First-principles data

compound & space group & case & theory & remark & result & experiment \\
\hline
LiBiO3 & R-3c & - & revTPSS & - & computed E$_{gap}$ 0.64 eV & LiBiO3 (Pccn): band gap = 1.63 eV \\
Hg$_{6}$Si$_{2}$O$_{7}$ & - & nanosheet, +1.2% uniaxial strain along a shortest lattice vector & PET-MAD-S 1.6 (machine-learned potential) & - & strain-induced change in total energy 0.357 meV per atom; 2D uniaxial stress σ (positive in tension) 0.251 N/m & - \\
NaLaSn$_{2}$O$_{6}$ & I-42m & - & GGA-PBEsol & - & conduction-band effective mass 0.31 m_0 & - \\
Na$_{3}$Cl$_{2}$I & P-3m1 & +2.4% biaxial strain in the (0001) plane & GGA-PBE & without LO-TO splitting & ω$_{max}$(Γ) 200 cm^-1 & - \\